Q: What does DFT (r2SCAN) give for SrMg2As2 in P63/mmc?
A: The mean atomic volume is 25.2 A^3/atom.

Task: estimate the DFT (r2SCAN) result for tetragonal CoLaSi3 in I4mm.
Answer: mean atomic volume 16.7 A^3/atom